[r2SCAN] amorphous InGaZnO4 (cooled at 3 K/ps), O atom (bonded to 1 In, 1 Ga and 2 Zn at 1.94 to 2.20 Å), defect-free, quenched sample 2 (remark: such values missed their lab check; a learned potential made the glass): NQCC C_Q for ¹⁷O = -1.71 MHz, EFG asymmetry parameter η = 0.81